DFT results

Q: What does LDA give for Y,Ta-codoped polar orthorhombic ZrO2 (Pca2₁) with 3.12% Y and 3.12% Ta on the cation sites (zero stress, one Zr30YTaO64 special quasirandom structure (SQS)) (remark: not checked against measurements)?
A: The bulk modulus (Voigt–Reuss–Hill average) is 222 GPa and the VRH shear modulus is 109 GPa.

Task: estimate the r²SCAN result for polar orthorhombic (Pca21) ZrO2 with Ni on 3.12% of the cation sites and compensating vacancies on 1.56% of the O sites (stress-free, one quasi-random Zr31NiO63 cell) (remark: not checked against measurements).
Answer: bulk modulus (Voigt–Reuss–Hill average) 198 GPa and VRH shear modulus 99 GPa

Task: estimate the LDA result for polar orthorhombic (Pca21) ZrO2 with Ga on 6.25% of the cation sites and compensating vacancies on 1.56% of the O sites (stress-free, one quasi-random Zr30Ga2O63 cell) (remark: not checked against measurements).
Answer: bulk modulus (Voigt–Reuss–Hill average) 213 GPa and VRH shear modulus 91 GPa

Task: estimate the r2SCAN+rVV10 result for In/Ta co-substituted Hf0.5Zr0.5O2 (monoclinic, P21/c) with cation fractions of 3.12% and 3.12%, respectively (zero stress, one Hf15Zr15InTaO64 special quasirandom structure (SQS)) (remark: not checked against measurements).
Answer: bulk modulus (Voigt–Reuss–Hill average) 178 GPa and VRH shear modulus 97 GPa

Task: estimate the r2SCAN+rVV10 result for polar orthorhombic Hf0.5Zr0.5O2 whose cation sites are 3.12% Al and 3.12% Ga, with 1.56% of the O sites vacant to compensate (zero stress, one Hf15Zr15AlGaO63 special quasirandom structure (SQS)) (remark: not checked against measurements).
Answer: bulk modulus (Voigt–Reuss–Hill average) 201 GPa and VRH shear modulus 91 GPa

Task: estimate the r2SCAN+rVV10 result for tetragonal (P42/nmc) HfO2 with Ce on 6.25% of the cation sites, the dopants occupying adjacent cation planes in turn, normal to the b axis of the polar phase (Hf30Ce2O64 supercell, zero stress) (remark: not checked against measurements).
Answer: bulk modulus (Voigt–Reuss–Hill average) 204 GPa and VRH shear modulus 69 GPa

Q: What does GGA-PBEsol give for polar orthorhombic (Pca21) ZrO2 with Y on 3.12% of the cation sites and F on 1.56% of the anion sites (stress-free, one quasi-random Zr31YO63F cell) (remark: not checked against measurements)?
A: The bulk modulus (Voigt–Reuss–Hill average) is 205 GPa and the VRH shear modulus is 102 GPa.

Task: estimate the r2SCAN+rVV10 result for P21/c HfO2 with 3.12% of the cations replaced by Ca, charge-balanced by O vacancies at 1.56% site concentration (zero stress, one Hf31CaO63 special quasirandom structure (SQS)) (remark: not checked against measurements).
Answer: bulk modulus (Voigt–Reuss–Hill average) 194 GPa and VRH shear modulus 99 GPa